First-principles data

| Crystal | Symmetry | System | Theory | Remark | Result |
|---|---|---|---|---|---|
| β-Ga<sub>2</sub>O<sub>3</sub> | No. 12 | complex formed by a N atom occupying an O lattice site and a Mg atom occupying a Ga lattice site, charge 0, on the O site with 3 Ga at 1.84 to 1.94 Å and the Ga site with 6 O at 1.94 to 2.07 Å, atom: N with 1 O at 1.57 Å, 2 Ga at 1.93 Å and 1 Mg at 2.12 Å, part of the defect | HSE06 ΔSCF on r²SCAN geometries | such values missed their lab check | N 1s core-level binding energy shift relative to substitutional N on the O site in charge state -1 3.39 eV |
| 2×1-reconstructed Si(100) slab with both atoms of every dimer singly H-terminated | - | N atom (in C6H18N3V; bonded to 2 C and V; one of 3 alike) of the adsorbed product of the step Si-H* + V(NMe2)4 → Si-V(NMe2)3* + HNMe2, coverage 0.85 per nm² | PBEsol ΔSCF on r²SCAN+rVV10 geometries | not checked against measurements; the product may have lower forms | XPS chemical shift of N 1s vs. N bonded to 3 H in NH<sub>3</sub>(g) -2.69 eV |